First-principles data

[DFT (r2SCAN)] Mg2Ag3Cd3 [P-6m2], +1.6% uniaxial strain along [1-100]: average lateral strain = -0.418 %
[r2SCAN+D4] C2H4N2S2 [P21/c], external pressure of 3 GPa (remark: doubtful): direction-averaged hole mass mh (harmonic mean) = 2.417 m_0
[GLLB-SC] PbP2O6 [P-31m], external pressure of 7.5 GPa: computed direct band gap = 6.521 eV
[TPSSh] Pt5S8Se2 [P-3m1], external pressure of 0.5 GPa: computed band gap = 0.89 eV